HSE06+BSE predicts that C2H12B2N2 (P2_1/c, no. 14) has a binding energy of the lowest direct exciton of 1.388 eV, an energy of the lowest bright exciton of 6.429 eV and a refractive index at 589 nm with excitons of 1.744.

HSE06+BSE gives C2N4Si (Pn-3m, no. 224) a binding energy of the lowest direct exciton of 2.096 eV, an energy of the lowest bright exciton of 4.165 eV and a refractive index at 589 nm with excitons of 1.823.